Calculated properties

LDA on r2SCAN+rVV10 geometries gives a zero-bias MIM junction of FE Hf0.5Zr0.5O2(001) (Pca2_1) with W(110) on both sides (8 cation planes, ordered alloy, strained bcc tungsten electrodes, atomically sharp interfaces, single domain, cubic-fluorite-referenced polarization pointing from the bottom to the top electrode, one additional O atom between cation planes 5 and 6 from the bottom, areal density one per 79 Å², net charge zero) (remark: not checked against measurements; includes a change in the film far from the defect) an incorporation energy of the added O relative to O2 at 0 K, uncorrected of -1.43 eV.

spin-polarized r2SCAN+rVV10 on geometries relaxed without spin gives a short-circuited TiN(111)/Hf0.5Zr0.5O2(001)/TiN(111) capacitor with a polar Pca2_1 film and Ti-terminated electrodes (8 cation planes thick, ordered alloy, rock-salt TiN strained to fit the film, abrupt single-domain model, polarization counted from cubic fluorite, polarized from bottom to top, with one added O atom between cation planes 3 and 4 from the bottom, one per 79 Å², neutral cell) (remark: not checked against measurements; the film became distorted at an interface) an incorporation energy of the added O relative to O2 at 0 K, uncorrected of -3.14 eV.